Formula; System; Method; Remark; Result
the reaction HCOOH* → HCOO* + H* on Ir(211) precovered with 1.6 acac per nm²; 1.82 nm² cell, acac: acetylacetonate; rev-vdW-DF2; "the layer has a lower arrangement that the search missed; counts from the reactant's rearranged layer; the top may be too high, as its layer is in a higher form than the reactant's; the search may have missed a lower arrangement of the layer"; "O-H distance in the transition state (breaking bond) 1.34 Å; magnitude of the transition state's imaginary frequency (rigid slab) 630 cm-1; net Bader charge on the adsorbate in the transition state -0.24 e; zero-point correction to the forward barrier -0.18 eV"
COOH* → CO2* + H* on Rh(100); -; rev-vdW-DF2; -; "O-H distance in the transition state (breaking bond) 1.43 Å; magnitude of the transition state's imaginary frequency (rigid slab) 1341 cm-1; net Bader charge on the adsorbate in the transition state -0.34 e; zero-point correction to the forward barrier -0.20 eV"
CH3CH(CH3)OH* → CH3CH(CH3)O* + H* on ethylbenzene-precovered Mo(110) (1.7 molecules/nm²); 1.75 nm² cell, PhEt: ethylbenzene; rev-vdW-DF2; the search may have missed a lower arrangement of the layer; "O-H distance in the transition state (breaking bond) 1.19 Å; magnitude of the transition state's imaginary frequency (rigid slab) 1139 cm-1; net Bader charge on the adsorbate in the transition state -0.40 e; zero-point correction to the forward barrier -0.17 eV"
adsorbed CH2OH → adsorbed HCHO + adsorbed H on η2-CuAl(001) with Al/Cu termination, lattice axes labelled so that b < c < a; -; rev-vdW-DF2; -; "O-H distance in the transition state (breaking bond) 1.45 Å; magnitude of the transition state's imaginary frequency (rigid slab) 1147 cm-1; net Bader charge on the adsorbate in the transition state -1.56 e; zero-point correction to the forward barrier -0.21 eV"
Langmuir–Hinshelwood step acac(a) + HCOOH(a) → Hacac(a) + HCOO(a) over Pt(111); Hacac: acetylacetone (enol), acac: acetylacetonate; rev-vdW-DF2; -; "O-H distance in the transition state (breaking bond) 1.24 Å; O-H distance in the transition state (forming bond) 1.18 Å; magnitude of the transition state's imaginary frequency (rigid slab) 457 cm-1; net Bader charge on the adsorbate in the transition state -0.46 e; zero-point correction to the forward barrier -0.08 eV"